[DFT (r2SCAN)] Zr substituting for Al at the Σ5 (210)[001] symmetric tilt grain boundary in NiAl with the CsCl structure, replacing Al at the most compressed boundary site, coverage of one solute atom per 0.73 nm² (remark: not checked against measurements): segregation energy relative to a substitutional site in bulk NiAl (negative = favorable segregation) = -0.04 eV
[DFT (r2SCAN)] Si substituting for Al at the coincidence interface of NiAl(110) with O-terminated α-quartz SiO2(0001), substituting on the most open Al site, one solute atom per 1.74 nm², matched at 15:8 surface cells, rotated by 30°, SiO2 strained by 2.9% and 0.8% (remark: not checked against measurements; an idealized interface, with no sites tried inside the SiO2; the partner has distorted): segregation energy relative to a substitutional site in bulk NiAl (negative = favorable segregation) = -0.45 eV
[DFT (r2SCAN)] Al replacing Ni at the coincidence interface between NiAl(110) and Ru(0001), substituting on the most compressed Ni site, one antisite atom per 0.93 nm², matched at 8:15 surface cells, rotated by 30°, Ru strained by -0.2% and -2.2% (remark: not checked against measurements; an idealized interface, with no sites tried inside the Ru): segregation energy relative to a substitutional site in bulk NiAl (negative = favorable segregation) = -0.08 eV
[RPBE] Al on the Ni site at the coincidence interface between NiAl(110) and Ta-terminated TaN(0001) in the WC structure, antisite coverage of 1 per 1.51 nm², lattice matching 13:20 (surface cells), θ = 16.1°, ε(TaN) = 1.5%, -0.6% (remark: not checked against measurements; an idealized interface, with no sites tried inside the TaN): impurity segregation energy at the most favourable site with respect to a substitutional lattice site in bulk NiAl (negative = exothermic) = -0.94 eV